Simulation summary

rMS-RPBEl run on Rh3Sc2Ti (space group Cmmm, No. 65) finished: density of states within about 0.2 eV of the Fermi level = 0.720 states/eV per atom
LDA run on CoGaMn2 (space group P4mm, No. 99), using the Mn2CoAl cell parameters finished: density of states within about 0.2 eV of the Fermi level = 1.035 states/eV per atom, mean Fermi velocity = 1.661 10⁵ m/s, spin polarisation near the Fermi level = 36.42 %, largest spin moment on one atom = 2.796 μB
rSCAN run on As2MoTa (space group Imm2, No. 44) finished: density of states within about 0.2 eV of the Fermi level = 0.340 states/eV per atom, mean Fermi velocity = 4.871 10⁵ m/s
LDA run on SrMgPtGe2 (space group I-4m2) finished: density of states within about 0.2 eV of the Fermi level = 0.347 states/eV per atom
TM run on CoPdZr4 (space group P4/mmm, No. 123) finished: density of states within about 0.2 eV of the Fermi level = 0.878 states/eV per atom, spin polarisation near the Fermi level = 4.15 %, largest spin moment on one atom = 1.207 μB
HSE06 run on Mg4AlSn (space group P4/mmm) finished: density of states within about 0.2 eV of the Fermi level = 0.264 states/eV per atom
LDA run on Pd3Rh (space group I4/mmm, No. 139) finished: density of states within about 0.2 eV of the Fermi level = 2.169 states/eV per atom, mean Fermi velocity = 2.439 10⁵ m/s, largest spin moment on one atom = 0.000 μB
PBEsol run on GaN2Nb (space group P3m1, No. 156) finished: density of states within about 0.2 eV of the Fermi level = 0.397 states/eV per atom, mean Fermi velocity = 3.800 10⁵ m/s, shear modulus (Hill average) = 60.54 GPa, Young's modulus (Hill average) = 164.3 GPa, elastic constant C11 = 284.4 GPa, elastic constant C12 = 131.7 GPa
LDA run on AlSi2Y2 (space group Immm, No. 71) finished: density of states within about 0.2 eV of the Fermi level = 0.476 states/eV per atom
HSEsol run on CaHf2Pt2 (space group I4/mmm, No. 139) finished: density of states within about 0.2 eV of the Fermi level = 0.334 states/eV per atom
PBEsol run on Ga6LaRh (space group P4/mmm, No. 123) finished: density of states within about 0.2 eV of the Fermi level = 0.335 states/eV per atom, shear modulus (Hill average) = 41.10 GPa, Young's modulus (Hill average) = 107.7 GPa, elastic constant C11 = 154.5 GPa, elastic constant C12 = 52.89 GPa, elastic constant C13 = 72.27 GPa
rVV10 run on Nb2PdSe6 (space group C2/m, No. 12), using the PdNb2S6 cell parameters finished: density of states within about 0.2 eV of the Fermi level = 0.233 states/eV per atom
r2SCAN run on SrAu2 (space group Fd-3m) finished: density of states within about 0.2 eV of the Fermi level = 0.624 states/eV per atom, Drude plasma energy (mean over directions) = 4.224 eV, resistivity times mean free path, ρλ (mean over directions) = 16.82 10⁻¹⁶ Ω m²
TASK run on Hf2ScN (space group P63/mmc) finished: density of states within about 0.2 eV of the Fermi level = 0.618 states/eV per atom
r2SCAN run on MgN2Ta (space group R-3m, No. 166) finished: density of states within about 0.2 eV of the Fermi level = 0.254 states/eV per atom, mean Fermi velocity = 6.868 10⁵ m/s
r2SCAN run on ScAg2Ga (space group P4/mmm) finished: density of states within about 0.2 eV of the Fermi level = 0.397 states/eV per atom, mean Fermi velocity = 5.731 10⁵ m/s, Drude plasma energy (mean over directions) = 4.886 eV, Drude plasma energy (in the basal plane) = 5.475 eV, Drude plasma energy (along c) = 3.414 eV, resistivity times mean free path, ρλ (mean over directions) = 14.70 10⁻¹⁶ Ω m²
PBEsol run on Ni4Au (space group R-3m), at 8 GPa finished: density of states within about 0.2 eV of the Fermi level = 1.478 states/eV per atom, spin polarisation near the Fermi level = -75.36 %, largest spin moment on one atom = 0.675 μB
LDA run on In5N4 (space group R-3m, No. 166), using the Sc5N4 cell parameters finished: density of states within about 0.2 eV of the Fermi level = 0.068 states/eV per atom
LDA+SOC run on ZrSb2 (space group I4/mcm) finished: density of states within about 0.2 eV of the Fermi level = 0.233 states/eV per atom
HSE06 run on Al2Cu (space group Pmmm, No. 47) finished: density of states within about 0.2 eV of the Fermi level = 0.216 states/eV per atom
BEEF-vdW run on AuBa2Mg (space group P4/mmm, No. 123) finished: density of states within about 0.2 eV of the Fermi level = 1.124 states/eV per atom, mean Fermi velocity = 4.016 10⁵ m/s
optB86b-vdW run on As2LaNiTi (space group I-4m2, No. 119) finished: density of states within about 0.2 eV of the Fermi level = 0.992 states/eV per atom
HSE03 run on CInTaW (space group P-6m2, No. 187) finished: density of states within about 0.2 eV of the Fermi level = 0.369 states/eV per atom
r²SCAN+rVV10 run on Al5NbPtTi (space group Pmm2, No. 25) finished: density of states within about 0.2 eV of the Fermi level = 0.455 states/eV per atom
r2SCAN run on AlC2Hf (space group P4/mmm, No. 123), -1.2% axial strain in the [001] direction finished: density of states within about 0.2 eV of the Fermi level = 0.580 states/eV per atom, mean Fermi velocity = 4.603 10⁵ m/s, energy relative to the unstrained cell = 1.528 meV/atom, uniaxial stress, positive in tension = -3.657 GPa
WC run on GePdTi (space group P-62m, No. 189), +3.6% biaxial strain parallel to (0001) finished: density of states within about 0.2 eV of the Fermi level = 0.447 states/eV per atom
r²SCAN+D3(BJ) run on Hf2Au3Zn (space group P4mm) finished: density of states within about 0.2 eV of the Fermi level = 0.651 states/eV per atom
PBEsol run on Al2MgSrZn (space group I-4m2, No. 119), using the SrMgZnGa2 cell parameters finished: density of states within about 0.2 eV of the Fermi level = 0.428 states/eV per atom, Drude plasma energy (mean over directions) = 5.426 eV, Drude plasma energy (in the basal plane) = 5.010 eV, Drude plasma energy (along c) = 6.173 eV, resistivity times mean free path, ρλ (mean over directions) = 13.37 10⁻¹⁶ Ω m², resistivity times mean free path, ρλ (in the basal plane) = 15.05 10⁻¹⁶ Ω m²
rVV10 run on Pd8SnGe (space group C2/m) finished: density of states within about 0.2 eV of the Fermi level = 0.455 states/eV per atom
BEEF-vdW run on Ni2SbZn (space group Fm-3m, No. 225) finished: density of states within about 0.2 eV of the Fermi level = 0.380 states/eV per atom, mean Fermi velocity = 6.504 10⁵ m/s
HSE06 run on Rh2In2Sn (space group P-3m1) finished: density of states within about 0.2 eV of the Fermi level = 0.338 states/eV per atom, shear modulus (Hill average) = 57.45 GPa, Young's modulus (Hill average) = 151.3 GPa, elastic constant C11 = 210.8 GPa, elastic constant C12 = 104.8 GPa, elastic constant C13 = 93.73 GPa
TM run on AsBiSc2 (space group P6_3/mmc, No. 194), pressure: 1.5 GPa finished: density of states within about 0.2 eV of the Fermi level = 0.397 states/eV per atom